compound	space group	case	functional	remark	³³S hfcc a_iso [MHz]	³³S axial hyperfine coupling constant b (where A∥ = a + 2b) [MHz]
4H-CSi	-	substitutional vanadium impurity at the Si site paired with a substitutional S impurity at the C site, 4H polytype, charge 0, spin 3/2, on the quasi-cubic site of C and the quasi-cubic site of Si, about Cs symmetry, nucleus: S with 3 Si at 2.17 Å and 1 V at 2.30 Å, part of the defect, 2.3 Å from the atom with the most spin	r2SCAN on HSE06 geometries	the isotropic part lacks core polarization	-8.62	-0.16
low quartz (O2Si)	-	Sn–S defect pair (Sn_Si–S_O), charge +3, spin 1/2, about C1 symmetry, nucleus: S with 2 O at 1.55 Å, part of the defect and with the most spin	HSE06	the isotropic part lacks core polarization	45.0	82.8
monoclinic HfO2	P2_1/c, #14	S–Ca defect pair (S_O–Ca_Hf), charge +1, spin 1/2, on the O site with 3 Hf at a mean 2.08 Å, about C1 symmetry, nucleus: S with 1 O at 1.64 Å, 2 Hf at 2.50 to 2.60 Å and 1 Ca at 2.68 Å, part of the defect and with the most spin	HSE06	this charge is never the stable one; the isotropic part lacks core polarization	178	52.2
cubic C	Fd-3m, #227	S substitutional (S_C), charge +1, spin 1/2, about C3v symmetry, nucleus: S with 4 C at 1.69 to 1.82 Å, part of the defect and with the most spin	PBEsol on HSE06 geometries	the isotropic part lacks core polarization	57.2	30.6